Computed values

Within DD-RSH-CAM, V$_{S}$ in MoSeS (P-6m2) is found to have a transition level above valence band (0/-1) of 0.59 eV and a transition level below conduction band (0/-1) of 0.42 eV.
N$_{O}$ in Al$_{2}$O$_{3}$ (Pna2$_{1}$) (crystallographic site 4a located at 0.02, 0.82, 0.13) was studied in HSE06 (remark: further charges may be stable), where its transition level above valence band (0/-1) equals 1.98 eV and its transition level below conduction band (0/-1) equals 5.01 eV.
Zn$_{Ga}$ in ZnGa$_{2}$O$_{4}$ (Imma) (Wyckoff position 4e at (0, 0.25, 0.63)) was studied in r²SCAN with HSE06 band edges (remark: further charges may be stable), where its transition level above valence band (0/-1) equals 0.87 eV and its transition level below conduction band (0/-1) equals 2.49 eV.
V$_{Si}$ in chalcopyrite CdSiAs$_{2}$ (I-42d) (in the growth environment that most promotes this defect) was studied in r²SCAN with HSE06 band edges (remark: further charges may be stable), where its formation energy with Fermi level at valence band top (charge -3) equals 5.04 eV and its formation energy with Fermi level at valence band top (charge -4) equals 6.37 eV.
Within HSE06, Br migration by the interstitial mechanism in ZnO (wurtzite, charge -1) (remark: this method missed its lab check) is found to have a migration barrier (in all three dimensions) of 0.93 eV.
S$_{O}$–C$_{O}$ in alpha-quartz SiO$_{2}$ was studied in HSE06, where its binding energy (positive if they attract) (C_O(+1) + S_O(0) → C_O–S_O(+1)) equals 2.58 eV and its binding energy (positive if they attract) (C_O(0) + S_O(0) → C_O–S_O(0)) equals 0.69 eV.
A random alloy of Pt3Ge0.25Ga0.75 (I4/mcm) was studied in r2SCAN, where its mean nearest neighbour distances (Pt–Ge) equals 2.78 Å and its mean nearest neighbour distances (Pt–Ga) equals 2.78 Å.
Within r²SCAN with HSE06 band edges, S$_{i}$ in NaBS$_{2}$ (R-3c) (in the growth environment that most promotes this defect) is found to have a formation energy with Fermi level in mid gap of 0.84 eV.
Within r²SCAN with HSE06 band edges, Si$_{Ga}$ in Sr$_{3}$Ga$_{2}$P$_{4}$ (C2/c) (in the growth environment that most promotes this defect) is found to have a formation energy with Fermi level at valence band top (charge +1) of -0.34 eV, a formation energy with Fermi level at valence band top (charge 0) of 1.21 eV and a formation energy with Fermi level at valence band top (charge -1) of 2.79 eV.
Within r²SCAN+rVV10 with HSE06 band edges, H$_{i}$ in Cu$_{2}$CdGeTe$_{4}$ (I-42m) is found to have a transition level above valence band (+1/0) of 0.67 eV and a transition level below conduction band (+1/0) of 0.02 eV.
The (0 1 0) surface of NbS$_{4}$ (C2/c) (S-terminated, with 2 S beneath, from the bulk band edges) was studied in r²SCAN+rVV10, where its ionization potential equals 4.6 eV.
N$_{i}$–N$_{i}$ in alpha-GaN was studied in HSE06 (remark: shallow levels aren't counted), where its highest stable charge equals 2 e and its lowest stable charge equals 0 e.
Within r2SCAN, the (1 1 -2) surface of ordered Hf$_{0.75}$Zr$_{0.25}$O$_{2}$ (P-1) (terminated by 2 O, with 2 O and 2 O beneath) is found to have an outer atoms move out from slab middle (O) of 0.00 Å.
Ba$_{K}$ in K$_{2}$TeO$_{3}$ (P-3) (crystallographic site 1a located at 0, 0, 0) was studied in r²SCAN with HSE06 band edges (remark: further charges may be stable), where its unpaired electrons (charge +1) equals 0.00 and its unpaired electrons (charge 0) equals 1.
Within HSE06, H$_{i}$ in ordered Cd$_{0.75}$Zn$_{0.25}$S (P-43m) (remark: further charges may be stable) is found to have a transition level above valence band (+1/-1) of 2.21 eV and a transition level below conduction band (+1/-1) of 0.12 eV.
W$_{In}$–Ga$_{Zn}$ in InGaZnO$_{4}$ (P2/m) (ordered mixed crystal) was studied in HSE06, where its binding energy (positive if they attract) (Fermi level at the conduction band's bottom) equals -0.35 eV and its binding energy (positive if they attract) (between neutral defects) equals -0.35 eV.
Within r²SCAN+rVV10 with HSE06 band edges, H$_{i}$ in K$_{6}$Na$_{3}$GaSb$_{4}$ (P6$_{3}$/mmc) (in the growth environment that most promotes this defect) is found to have a formation energy with Fermi level in mid gap of 1.30 eV.
The (0 1 0) surface of Ca$_{2}$Rh$_{5}$B$_{4}$ (Fmmm) (terminated by a half layer of Ca$_{2}$Rh, with 2 B beneath) was studied in r2SCAN, where its tensile surface stress averaged over directions equals 0.3 N/m.
Mg$_{3}$TeSe$_{2}$ (Cc) was studied in r²SCAN+rVV10, where its energy above hull equals 27 meV/atom, its cohesive energy equals 3.52 eV/atom, its density equals 3.51 g/cm³ and its formation energy with spin-orbit coupling equals -1.294 eV/atom.
Within HSE06, interstitial O in CaZn3O4 (Cm) is found to have a transition level above valence band (+1/0) of 0.84 eV, a transition level below conduction band (+1/0) of 2.18 eV, a transition level above valence band (0/-2) of 2.53 eV and a transition level below conduction band (0/-2) of 0.50 eV.
The (100) surface of Pt3Al (Pm-3m) (ending in 2 Pt over PtAl) was studied in r2SCAN, where its work function equals 5.3 eV.
The (0 0 1) surface of MoRu$_{6}$Al$_{5}$ (Immm) (Ru$_{2}$Al$_{2}$-terminated, with MoRu$_{2}$Al beneath) was studied in r2SCAN, where its surface energy equals 2.4 J/m².
Within r²SCAN with HSE06 band edges, V$_{C}$ in Ho$_{2}$Si$_{4}$CN$_{6}$ (P2$_{1}$/c) (in the growth environment that most promotes this defect) (remark: further charges may be stable) is found to have a formation energy with Fermi level at valence band top (charge -2) of 10.95 eV, a formation energy with Fermi level at valence band top (charge -3) of 15.32 eV and a formation energy with Fermi level at valence band top (charge -4) of 19.68 eV.
TlCdBr$_{2}$F (P2$_{1}$/m) was studied in r²SCAN+rVV10, where its layer electron affinity equals 3.04 eV, its layer thickness between outermost nuclei equals 4.56 Å, its layer spacing in the crystal equals 6.77 Å and its shortest contact between layers equals 3.60 Å.
A random alloy of Mg0.143Zn0.857V2O6 (C2/m) was studied in HSE06, where its computed band gap equals 3.9 eV.
Within r2SCAN, the (2 1 1) surface of Er$_{5}$Mg$_{24}$ (I-43m) (Er-terminated, with 2 Mg beneath) is found to have a work function of 3.3 eV.
Within r²SCAN with HSE06 band edges, double perovskite Ba$_{2}$InNbO$_{6}$ is found to have a n type limit below conduction band of 1.12 eV.
The (0001) surface of Mg2Pd3Cu (P-3m1) (ending in Pd over Mg) was studied in r2SCAN, where its work function equals 4.2 eV.
P on Si's site in Cu2SiSeS2 (Imm2) (in the growth that favours it most) was studied in r²SCAN with HSE06 band edges, where its formation energy with Fermi level at valence band top (charge +1) equals 1.45 eV, its formation energy with Fermi level at valence band top (charge 0) equals 1.94 eV, its formation energy with Fermi level at valence band top (charge -1) equals 2.82 eV, its formation energy with Fermi level at valence band top (charge -2) equals 4.57 eV and its formation energy with Fermi level at valence band top (charge -3) equals 5.91 eV.
V$_{Nb}$ in Mg$_{2}$NbN$_{3}$ (C2/c) was studied in r²SCAN with HSE06 band edges (remark: further charges may be stable), where its zero phonon line (hole capture at charge -4) equals 1.28 eV, its relaxation energy (hole capture at charge -4) equals 0.40 eV, its mean phonon energy (hole capture at charge -4) equals 60 meV, its lower bound on the Huang Rhys factor (hole capture at charge -4) equals 6.6, its classical barrier to nonradiative capture (hole capture at charge -4) equals 0.48 eV and its emission peak if radiative (hole capture at charge -4) equals 0.88 eV.
Within r2SCAN, the (1 0 1) surface of marcasite FeS$_{2}$ (Pnnm) (S-terminated, with Fe beneath, from the bulk band edges) is found to have an electron affinity of 3.8 eV.
Within r²SCAN+rVV10, ThS2Br2 (C2/m) is found to have an exfoliation energy of 11.4 meV/Å², an exfoliation energy of 54 meV/atom and a layer ionisation energy of 6.44 eV.